{"formula": "MnPS3", "sg": "C2/m", "xc": "rev-vdW-DF2", "formation energy [eV/atom]": -0.48}
{"formula": "Li2Br3", "sg": "R-3c", "xc": "DFT (PBEsol)", "cell volume per atom [Å^3/atom]": 22.2}